First-principles data

Compound; Space group; System; Theory; Result; experiment
Li2SiTeO6; R3; -; RPA@r2SCAN; formation energy from the elements -2.10 eV atom⁻¹; -
ordered Sr2Zn0.5Cd0.5Ge2OS6; P-4; -; DFT (LDA); CBM effective mass 0.25 m0; -
Sc2Pb3O6; I4/mmm; -; DFT-HSE06; calculated electronic band gap 2.21 eV; -
MnCaO2; P4/mmm; up-up-down-down spin configuration; DFT-HSE06; maximum spin magnetic moment on a single atom 3.427 Bohr magnetons; -
Ru2LaNaO6; P4/mmm; -; SCAN; magnetic moment per atom 0.40 μ_B/atom; -
GeSe2; I-42d; +1.6% isotropic strain within the (001) plane; DFT-r2SCAN; CBM effective mass 0.69 m0; -
LaCsOTe; R3m; -; DFT-PBEsol; bulk modulus B 39 GPa; -
MnS2; P63mc; -3.6% isotropic strain within the (0001) plane; optB88-vdW; "N(E) within ~0.2 eV of E_F 0.462 states/eV per atom; near-E_F spin polarization -18.66 %; maximum spin magnetic moment on a single atom 2.613 Bohr magnetons"; unstrained MnS2 (Pa-3): ordered moment 5 μB (for Mn, 4.2 K)
HfTiFe3Sb2; P1; -; DFT-HSE06; energy per atom referenced to the R3m atomic arrangement 24.01 meV per atom; -
ordered Cd0.5Hg0.5Se0.25Te0.75; Amm2; -; DFT-PBEsol; mean atomic volume 33.0 Å3/atom; -
Ga3NAs2; I-4m2; +1.6% isotropic strain within the (001) plane; PET-OMat-S+D3(BJ) (machine-learned potential); "strain energy E_s 4.343 meV per atom; mean biaxial stress (tension positive) 2.303 GPa"; -
Ag3TaS3Te; R3m; -; DFT-HSE06; "calculated lowest direct bandgap 3.078 eV; harmonic mean of the directional hole effective masses 0.684 m0"; -